Calculated properties

Crystal; Space group; System; Functional; Longitudinal speed of sound in a polycrystal [km/s]; Transverse speed of sound in a polycrystal [km/s]; Elastic Debye temperature [K]
ScAgZnAl; F-43m; same cell size and shape as ScCuZnAl; MACE-MPA-0 (machine-learned potential); 5.672; 2.766; 371.3
Nb₆MnAl; Pm-3; -; PET-OMat-S (machine-learned potential); 5.853; 2.952; 382.6
UCo₄Al; F-43m; -; MACE-MPA-0 (machine-learned potential); 4.494; 1.756; 250.8
Fe₃GaTl₂; P4/mmm; -; DFT-LDA; 3.607; 1.697; 232.1